Q: What does LDA give for a (11-20) film of LaAg2Zn (about 11 Å thick (on the ordered crystal's own axes), with Au for the outermost Ag)?
A: The density of states within about 0.2 eV of the Fermi level is 0.733 states/eV per atom.

Q: What does r2SCAN give for a V(Ru)[0] center (next to 8 Ti) in tetragonal GaRu3Ti2 (P4/mmm, No. 123) (simulation box of 24 atoms) (remark: doubtful)?
A: The density of states within about 0.4 eV of the Fermi level is 0.518 states/eV per atom.

Task: estimate the r2SCAN result for a Ti(Zr) center (site 2 of 3) in trigonal Al2W3Zr3C4 (P3m1, No. 156) (site fraction 1/12).
Answer: substitution energy -0.06 eV

Task: estimate the PET-OMat-S (machine-learned potential) result for Mn2FePtNi6Pd2 (P1).
Answer: shear modulus (Hill average) 83.05 GPa, Young's modulus (Hill average) 214.6 GPa, highest zone-centre vibration of the computed cell 281.2 cm⁻¹, energy of mixing from Mn2FePtNi8 and Mn2FePtPd8 in the Cm structure 32.30 meV/atom, Poisson's ratio (Hill average) 0.292 and longitudinal speed of sound in a polycrystal 5.263 km/s

Task: estimate the r2SCAN result for rhombohedral Al4InAs4Sb (R3m, No. 160).
Answer: electron effective mass 0.11 electron masses

Task: estimate the HSE06 result for a (010) slab of monoclinic Mg3SSe2 (Cc, No. 9) (6.2 Å slab).
Answer: calculated band gap 3.69 eV

Q: What does mBEEF give for NbFeNiGa (I-4m2) (remark: doubtful: it includes the strain energy of another functional's geometry)?
A: The formation energy is -0.26 eV per atom.

Task: estimate the PBEsol result for the (11-20) surface of LaCu2InO4 (P-3m1) (7.2 Å film).
Answer: surface energy 0.57 J/m²

Task: estimate the r2SCAN result for a V(Fe)[0] center in hexagonal Fe6ZrGe6 (P6/mmm, No. 191) (39-atom host supercell, chemical potentials taken from the elemental phases) (remark: not the ground state; doubtful: it includes the strain energy of another functional's geometry).
Answer: formation energy 0.67 eV

Q: What does r2SCAN give for a Si(i)[0] center in tetragonal ZnNi3La2Si4 (P-4m2, No. 115) (simulation box of 30 atoms)?
A: The largest shift of a host atom is 2.126 Å.

Q: What does r2SCAN give for triclinic Ni2Sr2Sb2N (P-1, No. 2)?
A: The density of states within about 0.4 eV of the Fermi level is 0.547 states/eV per atom.

Task: estimate the r²SCAN+D3(BJ) result for a Sb(S) center (site 2 of 6) in trigonal WNbS3Se (P3m1, No. 156) (site fraction 1/24).
Answer: lattice constant a 3.293 Å, lattice constant c 25.02 Å, mean distance from the doped site to its 3 nearest neighbours 2.738 Å and change in volume per atom 1.592 %